Calculated properties

SrPdGa2Si (C2) by GGA-PBEsol => elastic Debye temperature 304.8 K
ordered Mg0.5Zn0.5Sn2O3, neutral Zn_{Sn} (site 2 of 4) in a sheet, 36-atom supercell, referenced to the pure elements by vdW-DF2 (remark: doubtful: it includes the strain energy of another functional's geometry) => defect formation energy 0.5 eV
monoclinic TaWV2C4 (#10), Mo_{W}, 1 out of 4 by HSE06 => density of states within about 0.4 eV of the Fermi level 0.357 states/eV per atom
tetragonal Ti5WZn2 (#139) by PET-MAD-S 1.6 (machine-learned potential) => bulk modulus 122 GPa
TaPtCuZn (F-43m), Fe substituting for Pt, 1 in 8 by r2SCAN+rVV10 => substitution energy 2.0 eV
tetragonal TiPtO4 (#109) by r2SCAN+D3(BJ) => energy of formation -2.0 eV/atom
tetragonal Sc4AsSe4 (#87) by PET-OMAD-S (machine-learned potential) => elastic constant C44 30.80 GPa, Poisson's ratio (Hill average) 0.227, longitudinal speed of sound in a polycrystal 4.967 km/s, transverse speed of sound in a polycrystal 2.950 km/s, elastic Debye temperature 349.4 K
K2NiF4-type Ba2ZrO4, Ti_{Ba}, 1 out of 10 by GGA-PBEsol (remark: doubtful: the moment doesn't fit the electron count, so bands are partly filled on this k-mesh) => net spin moment of the cell 1.778 μB, largest spin moment on one atom 0.650 μB
Mg2GaAl2InO8 (Cm) by r²SCAN (remark: doubtful) => hole mass (harmonic mean over directions) 1.945 m_e
CdHgSSe (Pm), Sb substituting for Cd (site 1 of 2), 1 in 8 by SevenNet-0 (machine-learned potential) => substitution energy 1.1 eV
CaAl2Se4, (100) surface slab, slab thickness of about 7 Å, indexed in the ordered cell, Se atoms nearest the surface replaced with Te by GGA-PBEsol => ionization energy 5.9 eV
hexagonal SnTe2 (#186), I_{Te} (site 1 of 2), 1 out of 16 by optB88-vdW (remark: doubtful: it relaxed to a cell whose proportions differ from the given one's by over 8%) => substitution energy -0.9 eV
Ca3Zn (Pnma), (010) surface, 14.9 Å film by r2SCAN+rVV10 => calculated band gap 0.0 eV
SnGeTe2 (Pmc21), sheet, 1 layer by r2SCAN+rVV10 => mean distance to the nearest neighbour 2.794 Å, height between the outermost atoms 2.928 Å, lattice constant a 4.316 Å, lattice constant b 4.631 Å
trigonal Cd2Hg4STe5 (#156), neutral S_{Te} (site 5 of 5), 36-atom supercell, referenced to the pure elements by LDA (remark: doubtful: it includes the strain energy of another functional's geometry) => defect formation energy 0.2 eV
SrMn2C2 (I4/mmm), (100) surface, 5.3 Å film by r²SCAN (remark: doubtful) => density of states within about 0.2 eV of the Fermi level 0.430 states/eV per atom, spin polarisation near the Fermi level -36.31 %, largest spin moment on one atom 3.070 μB
monoclinic In8Sn3 (#12), (110)-oriented surface, 4.3 Å thick film by HSE06 (remark: doubtful) => density of states within about 0.2 eV of the Fermi level 0.398 states/eV per atom
tetragonal YScCu2 (#123), (110)-oriented surface, 9.4 Å thick film by HSE06 (remark: doubtful) => density of states within about 0.2 eV of the Fermi level 0.767 states/eV per atom
cubic Ti3Zn2O (#213) by r²SCAN => energy of formation -1.2 eV/atom
rhombohedral IrRh2Pt (#166), (11-20)-oriented surface, 5.4 Å thick film by HSE06 (remark: doubtful: it includes the strain energy of another functional's geometry) => surface energy 2.8 J/m2
tetragonal MnCoSn4 (#97), (100)-oriented surface, 9.6 Å thick film by r²SCAN => net moment 0.8 μB/atom
LiNbO3-type ZnGeO3 (R3c) by HSE06 => volume 9 Å³/atom
orthorhombic GaAl2As2Sb (#44), neutral V_{As}, 30-atom supercell, referenced to the pure elements by GGA-PBEsol => defect formation energy 3.6 eV
tetragonal ErCoGa5 (#123), neutral V_{Co}, supercell size: 28 atoms by r²SCAN => spin polarisation near the Fermi level -52.89 %, net spin moment of the cell 11.5 μB, largest spin moment on one atom 2.835 μB